DFT results

HSE06 hybrid DFT gives the Sc_Hf–Sc_Hf complex in ZrHfO4 in Pc (polar orthorhombic phase, Hf and Zr in alternate (001) planes, charge -1, spin 1/2, about C1 symmetry, nucleus: Sc with 7 O at 2.06 to 2.30 Å, part of the defect, 2.25 Å from the atom with the most spin) (remark: transition-metal guests' couplings missed their lab check; this charge is never the stable one) a ⁴⁵Sc HFC principal component A_ii (smallest by absolute value) of -10.3 MHz, a principal ⁴⁵Sc hyperfine coupling constant (second largest in magnitude) of -11.4 MHz, a principal ⁴⁵Sc hyperfine coupling constant (largest in magnitude) of -11.9 MHz and a core contribution to the ⁴⁵Sc Fermi contact term of 1.35 MHz.